Computed values

Q: What does r²SCAN give for Ru4Nb3Ta (P4/mmm)?
A: The mean Bader basin volume (Ta) is 12.6 Å³, the mean Bader basin volume (Nb) is 13.7 Å³ and the mean Bader basin volume (Ru) is 18.3 Å³.

Task: estimate the r²SCAN result for Au10Pd2Ca (Fmmm).
Answer: mean Bader basin volume (Ca) 14.0 Å³, mean Bader basin volume (Pd) 15.8 Å³ and mean Bader basin volume (Au) 19.7 Å³

Task: estimate the r2SCAN+rVV10 result for C18H28N4O2S2Si (P-1).
Answer: mean Bader basin volume (N) 14.1 Å³, mean Bader basin volume (H) 6.4 Å³, mean Bader basin volume (Si) 2.6 Å³, mean Bader basin volume (C) 9.4 Å³, mean Bader basin volume (O) 12.8 Å³ and mean Bader basin volume (S) 33.8 Å³

Task: estimate the r²SCAN result for Pt2Pr3 (R-3).
Answer: mean Bader basin volume (Pr) 24.1 Å³ and mean Bader basin volume (Pt) 31.9 Å³

Q: What does r²SCAN give for Sn2GaCa2 (P4/mbm)?
A: The mean Bader basin volume (Ca) is 15.6 Å³, the mean Bader basin volume (Ga) is 30.7 Å³ and the mean Bader basin volume (Sn) is 37.0 Å³.

Q: What does r²SCAN give for Heusler InCu2Sm?
A: The mean Bader basin volume (Sm) is 17.8 Å³, the mean Bader basin volume (Cu) is 17.3 Å³ and the mean Bader basin volume (In) is 21.8 Å³.

Q: What does r²SCAN give for Sn2Pd2TaSc (Pmn21)?
A: The mean Bader basin volume (Sc) is 11.7 Å³, the mean Bader basin volume (Ta) is 16.9 Å³, the mean Bader basin volume (Pd) is 22.9 Å³ and the mean Bader basin volume (Sn) is 24.5 Å³.

Q: What does r²SCAN give for Zn8Au2Zr (Immm)?
A: The mean Bader basin volume (Zr) is 14.4 Å³, the mean Bader basin volume (Au) is 22.3 Å³ and the mean Bader basin volume (Zn) is 14.8 Å³.

Task: estimate the r²SCAN result for La3ON2 (P-3m1).
Answer: mean Bader basin volume (La) 20.3 Å³, mean Bader basin volume (N) 16.4 Å³ and mean Bader basin volume (O) 14.8 Å³

Q: What does r²SCAN give for Y2CaS4 (Cmcm)?
A: The mean Bader basin volume (Ca) is 14.1 Å³, the mean Bader basin volume (Y) is 14.3 Å³ and the mean Bader basin volume (S) is 31.0 Å³.

Q: What does r2SCAN+rVV10 give for Ba3Tl2I8 (C2/m)?
A: The mean Bader basin volume (Tl) is 34.6 Å³, the mean Bader basin volume (Ba) is 29.6 Å³ and the mean Bader basin volume (I) is 58.7 Å³.

Task: estimate the r²SCAN result for HfRhCuSn (F-43m).
Answer: mean Bader basin volume (Hf) 13.5 Å³, mean Bader basin volume (Rh) 20.0 Å³, mean Bader basin volume (Cu) 13.7 Å³ and mean Bader basin volume (Sn) 18.7 Å³

Task: estimate the r²SCAN result for Cu9Ca2Sr (R-3m).
Answer: mean Bader basin volume (Sr) 17.4 Å³, mean Bader basin volume (Ca) 13.6 Å³ and mean Bader basin volume (Cu) 16.8 Å³

Task: estimate the r²SCAN result for FeY2B6 (Pbam).
Answer: mean Bader basin volume (Y) 12.4 Å³, mean Bader basin volume (Fe) 10.9 Å³ and mean Bader basin volume (B) 9.5 Å³

Q: What does r²SCAN give for Cu10MgLa (Pmmm)?
A: The mean Bader basin volume (La) is 20.6 Å³, the mean Bader basin volume (Mg) is 6.7 Å³ and the mean Bader basin volume (Cu) is 14.7 Å³.

Q: What does r²SCAN give for GaZnHf4C2 (P-6m2)?
A: The mean Bader basin volume (Hf) is 13.9 Å³, the mean Bader basin volume (Zn) is 23.4 Å³, the mean Bader basin volume (Ga) is 23.7 Å³ and the mean Bader basin volume (C) is 13.8 Å³.

Task: estimate the r²SCAN result for Ga7Ag3Mg (P3m1).
Answer: mean Bader basin volume (Mg) 6.2 Å³, mean Bader basin volume (Ag) 20.4 Å³ and mean Bader basin volume (Ga) 18.8 Å³

Q: What does r²SCAN give for Sn3Ti12Sb (Pmmm)?
A: The mean Bader basin volume (Ti) is 14.6 Å³, the mean Bader basin volume (Sn) is 28.8 Å³ and the mean Bader basin volume (Sb) is 29.4 Å³.

Q: What does r2SCAN+rVV10 give for CdCs4P2 (R-3m)?
A: The mean Bader basin volume (Cs) is 43.1 Å³, the mean Bader basin volume (Cd) is 33.5 Å³ and the mean Bader basin volume (P) is 46.1 Å³.

Task: estimate the r²SCAN result for Sr2Cu4AgAs3 (P-4m2).
Answer: mean Bader basin volume (Sr) 18.0 Å³, mean Bader basin volume (Cu) 14.8 Å³, mean Bader basin volume (Ag) 20.1 Å³ and mean Bader basin volume (As) 24.0 Å³

Task: estimate the r²SCAN result for AlZn4Ag7 (C2/m).
Answer: mean Bader basin volume (Ag) 18.1 Å³, mean Bader basin volume (Zn) 13.6 Å³ and mean Bader basin volume (Al) 10.6 Å³

Task: estimate the r2SCAN+rVV10 result for NpBiK2S4 (P2/m).
Answer: mean Bader basin volume (K) 20.9 Å³, mean Bader basin volume (Bi) 22.4 Å³, mean Bader basin volume (Np) 21.4 Å³ and mean Bader basin volume (S) 32.6 Å³

Q: What does r²SCAN give for Na2CeBiS4 (P2/m)?
A: The mean Bader basin volume (Na) is 9.6 Å³, the mean Bader basin volume (Ce) is 20.2 Å³, the mean Bader basin volume (Bi) is 22.0 Å³ and the mean Bader basin volume (S) is 33.4 Å³.

Q: What does r²SCAN give for Co2VNbGe2 (Pm)?
A: The mean Bader basin volume (Nb) is 13.8 Å³, the mean Bader basin volume (V) is 10.6 Å³, the mean Bader basin volume (Co) is 13.9 Å³ and the mean Bader basin volume (Ge) is 17.3 Å³.

Q: What does r²SCAN give for Au2RhCa3 (Pnma)?
A: The mean Bader basin volume (Ca) is 15.0 Å³, the mean Bader basin volume (Rh) is 27.6 Å³ and the mean Bader basin volume (Au) is 37.8 Å³.

Q: What does r²SCAN give for AlSc6As2 (P-62m)?
A: The mean Bader basin volume (Sc) is 14.3 Å³, the mean Bader basin volume (Al) is 36.2 Å³ and the mean Bader basin volume (As) is 33.6 Å³.

Task: estimate the r²SCAN result for Sn4Mn6LaGe2 (P6/mmm).
Answer: mean Bader basin volume (La) 21.4 Å³, mean Bader basin volume (Mn) 14.3 Å³, mean Bader basin volume (Sn) 25.3 Å³ and mean Bader basin volume (Ge) 21.8 Å³

Task: estimate the r²SCAN result for Ga5Ge (Cmmm).
Answer: mean Bader basin volume (Ga) 17.7 Å³ and mean Bader basin volume (Ge) 20.1 Å³

Q: What does r2SCAN+rVV10 give for C13H13FN2OS (P-1)?
A: The mean Bader basin volume (C) is 9.5 Å³, the mean Bader basin volume (H) is 5.7 Å³, the mean Bader basin volume (O) is 17.6 Å³, the mean Bader basin volume (N) is 13.5 Å³, the mean Bader basin volume (S) is 31.0 Å³ and the mean Bader basin volume (F) is 16.1 Å³.

Q: What does r2SCAN+rVV10 give for C11H13N3O3 (P-1)?
A: The mean Bader basin volume (C) is 9.9 Å³, the mean Bader basin volume (H) is 5.4 Å³, the mean Bader basin volume (O) is 17.2 Å³ and the mean Bader basin volume (N) is 12.3 Å³.

Task: estimate the r²SCAN result for AuCsF4 (Immm).
Answer: mean Bader basin volume (Cs) 33.6 Å³, mean Bader basin volume (Au) 18.6 Å³ and mean Bader basin volume (F) 15.1 Å³

Q: What does r2SCAN+rVV10 give for HgAgTlS2 (C2/m)?
A: The mean Bader basin volume (Tl) is 28.1 Å³, the mean Bader basin volume (Ag) is 20.9 Å³, the mean Bader basin volume (Hg) is 24.6 Å³ and the mean Bader basin volume (S) is 24.6 Å³.